{"compound": "CsK2BS3", "space_group": "Pmmn", "method": "r2SCAN+rVV10 shifted to the HSE06 gap", "refractive index n along [100] at λ = 589 nm": 1.93, "b-axis refractive index at 589 nm": 1.75, "refractive index n_c at 589 nm": 1.96}
{"compound": "triclinic Al(NO3)(SeO4)·7H2O", "space_group": "P-1, No. 2", "method": "r2SCAN+rVV10 shifted to the HSE06 gap", "refractive index at 589 nm for light polarized almost perpendicular to the bc plane": 1.49, "refractive index n for 589 nm light polarised at 18° to the c axis": 1.59, "refractive index at 589 nm in a direction 19° from the b axis": 1.59}
{"compound": "triclinic Zn2MnNbO6", "space_group": "P1, No. 1", "method": "r2SCAN+U shifted to the HSE06 gap", "refractive index at 589 nm for light polarized at 57° to a": 2.20, "refractive index n for 589 nm light polarised at 12° to the c axis": 2.35, "refractive index at 589 nm in a direction 31° from the b axis": 2.39}
{"compound": "rhombohedral Sr2BiIrO6", "space_group": "R-3, No. 148", "method": "r2SCAN shifted to the HSE06 gap", "refractive index at 589 nm (E ⊥ c)": 1.44, "refractive index n_c at 589 nm": 2.55}
{"compound": "monoclinic ZnCrO3", "space_group": "C2/c, No. 15", "method": "r2SCAN+U shifted to the HSE06 gap", "refractive index n for 589 nm light polarised at 46° to the c axis": 2.53, "b-axis refractive index at 589 nm": 3.46, "refractive index at 589 nm for light polarized at 39° to a": 3.85}
{"compound": "orthorhombic CsBeMnS3", "space_group": "Cmcm, No. 63", "method": "r2SCAN shifted to the HSE06 gap", "refractive index n along [100] at λ = 589 nm": 3.44, "b-axis refractive index at 589 nm": 2.39, "refractive index n_c at 589 nm": 2.53}
{"compound": "tetragonal HfGeMoO6", "space_group": "P42nm, No. 102", "method": "r2SCAN+U shifted to the HSE06 gap", "refractive index at 589 nm (E ⊥ c)": 2.22, "refractive index n_c at 589 nm": 2.12}
{"compound": "triclinic C10H8FeN4O2", "space_group": "P-1, No. 2", "method": "r2SCAN+rVV10 shifted to the HSE06 gap", "refractive index n for 589 nm light polarised at 33° to the c axis": 2.10, "refractive index at 589 nm in a direction 28° from the b axis": 2.11, "refractive index n for 589 nm light polarised at 59° to the c axis": 2.41}
{"compound": "C12H17PS", "space_group": "P1", "method": "r2SCAN+rVV10 shifted to the HSE06 gap", "refractive index at 589 nm for light polarized at 41° to a": 1.69, "refractive index at 589 nm in a direction 51° from the b axis": 1.79, "refractive index n for 589 nm light polarised at 27° to the c axis": 1.82}
{"compound": "trigonal PbPtCrO6", "space_group": "P-31c, No. 163", "method": "r2SCAN shifted to the HSE06 gap", "refractive index at 589 nm (E ⊥ c)": 3.56, "refractive index n_c at 589 nm": 3.12}
{"compound": "monoclinic CH7N3O4S", "space_group": "P21/c, No. 14", "method": "r2SCAN+rVV10 shifted to the HSE06 gap", "refractive index n for 589 nm light polarised at 44° to the c axis": 1.58, "b-axis refractive index at 589 nm": 1.58, "refractive index at 589 nm for light polarized at 14° to a": 1.65}
{"compound": "FrAt2", "space_group": "C2/m", "method": "r2SCAN+rVV10 shifted to the HSE06 gap", "refractive index at 589 nm for light polarized at 45° to a": 1.35, "b-axis refractive index at 589 nm": 1.85, "refractive index n for 589 nm light polarised at 43° to the c axis": 1.85}